Simulation summary

compound & space group & functional & result \\
\hline
PdPt3 intermetallic & Pm-3m & EAM (force field) & lowest optical phonon frequency at Γ (imaginary shown as negative) 103.2 cm⁻¹ \\
As3Ga5PSb & R3m & r²SCAN & V/N 23 Å³/atom \\